DFT results

Sc2Mg2Ni3 (R-3m) by r²SCAN → resistivity–mean free path product along the worst axis 18.0 ×10⁻¹⁶ Ω m²
tetragonal FeRh$_4$Zn$_2$Ga (P4/mmm, No. 123) by r²SCAN → resistivity–mean free path product along the worst axis 14.1 ×10⁻¹⁶ Ω m², current spin polarization 26 %
Y4Sc (I4/mmm) by r²SCAN → resistivity–mean free path product along the worst axis 104 ×10⁻¹⁶ Ω m², current spin polarization 14 %
tetragonal Hf$_4$Ni$_{15}$Sn (P4/mmm, No. 123) by r²SCAN → resistivity–mean free path product along the worst axis 136 ×10⁻¹⁶ Ω m²
Ca2Ag (Pnma) by r²SCAN → resistivity–mean free path product along the worst axis 20.7 ×10⁻¹⁶ Ω m²
Ni2RhPtSi2 (P4mm) by r²SCAN → resistivity–mean free path product along the worst axis 16.1 ×10⁻¹⁶ Ω m²
Ca6MgIn3 (P21/m) by r²SCAN → resistivity–mean free path product along the worst axis 83.7 ×10⁻¹⁶ Ω m²
orthorhombic Y$_3$AsTe$_2$ (Immm, No. 71) by r2SCAN+rVV10 → resistivity–mean free path product along the worst axis 37.2 ×10⁻¹⁶ Ω m²